Compound, System, Functional, Remark, Electron-impact ionisation rate coefficient for Maxwellian electrons at kT = 2 eV [m³/s], Electron-impact ionisation rate coefficient for Maxwellian electrons at kT = 3 eV [m³/s], Electron-impact ionisation rate coefficient for Maxwellian electrons at kT = 5 eV [m³/s], Electron-impact ionisation rate coefficient for Maxwellian electrons at kT = 10 eV [m³/s]
gaseous SiHClI2, name: chlorodiiodosilane, binary-encounter-Bethe (BEB) theory on Hartree-Fock orbitals with an ωB97M-V threshold, not checked against measurements, 5.9e-16, 4.7e-15, 2.8e-14, 1.3e-13
gaseous pyrimidine, -, binary-encounter-Bethe (BEB) theory on Hartree-Fock orbitals with an ωB97M-V threshold, not checked against measurements, 2.2e-16, 1.9e-15, 1.3e-14, 6.9e-14
gaseous SiMe2(nBu), name: butyldimethylsilicon, binary-encounter-Bethe (BEB) theory on Hartree-Fock orbitals with an ωB97M-V threshold, not checked against measurements, 8.9e-16, 5.1e-15, 2.9e-14, 1.4e-13
gaseous IrOF4, name: tetrafluorooxoiridium, binary-encounter-Bethe (BEB) theory on Hartree-Fock orbitals with an ωB97M-V threshold, not checked against measurements; its ionization threshold is unsure; Hartree-Fock's electronic state may differ from DFT's, 1.6e-17, 2.7e-16, 3.3e-15, 3e-14